Simulation summary

At the PBEsol level, monolayer CuInP2Se6 with a CuInP2S6-type structure (polar mode amplitude set to zero at the polar-phase cell parameters, biaxial strain -1%) (remark: not checked against measurements) shows an energy difference from the polar phase of 36.06 meV per 10-atom cell.